Calculated properties

formula & case & theory & remark & Hf 4f7/2 chemical shift referenced to the substrate's own Hf 4f7/2 line [eV] \\
\hline
hydroxylated monoclinic HfO2(-111), with 2.3 terminal OH and 2.3 bridging OH per nm² & surface Hf atom (bonded to 6 O, and to O of the adsorbate; 1.6 Å below the adsorbate-free surface's top heavy atom) beside the adsorbed product of the step O-H* + O-Zr(OH)3* → (O)2Zr(OH)2* + H2O (earlier: ZrCl4 binds at O-H and loses Cl as HCl, then H2O replaces the grafted group's Cl with OH, releasing HCl (three times)), coverage 0.76 per nm² & HSE06 ΔSCF on r2SCAN+rVV10 geometries & its lab check passed, but had no case like this; the product may have lower forms; less sure for a transition metal in a compound & 0.30 \\